First-principles data

Within r²SCAN, β-quartz GeO2 is found to have a theoretical E_g of 3.92 eV. Experiment gives GeO2 (amorphous) an optical gap of 5.6 eV (absorption edge, fused glass).
Within HSE, HfS2 (Pca21) is found to have a theoretical E_g of 2.02 eV. Experiment gives HfS2 (C6) a band gap of 1.96 eV (indirect).
β-Si3N4 (P63/m) (uniaxial strain ε = +1% along [0001]) was studied in r²SCAN, where its theoretical E_g (direct) equals 5.047 eV. Measurements on unstrained Si3N4 (γ, spinel, Fd-3m) find a band gap of 5.05 eV (direct).
ThRu2Pb2 (I4/mmm) was studied in GGA-PBEsol, where its electronic density of states near the Fermi level (within about 0.2 eV) equals 0.550 states/eV per atom.